DFT results

formula	symmetry	system	theory	result
hexagonal ordered Sr0.5Ca0.5As	P-62m	T = 300 K	r²SCAN+rVV10	lattice thermal conductivity along the a axis 4.2 W m-1 K-1; κ_lat (b axis) 4.2 W m-1 K-1; lattice thermal conductivity κl in the c direction 4.2 W m-1 K-1
trigonal Hf5K4O12	P-3m1	T = 300 K	r²SCAN	κL 4.1 W m-1 K-1; phonon thermal conductivity of the isotopically pure crystal 4.1 W m-1 K-1; κph with boundary scattering for 100 nm grains 3.1 W m-1 K-1; phonon thermal diffusivity Dph 1.7 mm²/s; constant-volume volumetric heat capacity ρc_v 2.36 MJ/(m³ K); anharmonic linewidth/frequency (heat-capacity-weighted, %) 2.8
monoclinic Ni3Te2	P21/m	-	r²SCAN	vibrational Helmholtz energy A_vib at 50 K 26 meV per atom; vibrational Helmholtz energy A_vib at 100 K 22 meV per atom; vibrational Helmholtz energy A_vib at 200 K 0.0 meV per atom; vibrational Helmholtz energy A_vib at 298 K -33 meV per atom; vibrational Helmholtz energy A_vib at 600 K -178 meV per atom; vibrational Helmholtz energy A_vib at 1000 K -429 meV per atom
trigonal TiCoTeO6	P-31c	T = 600 K	r²SCAN+U	cubic force at classical thermal amplitudes (% of harmonic) 18; percentage contribution of four-phonon processes to the scattering of heat-carrying phonons 10; Wigner coherence term as a percentage of total κL 16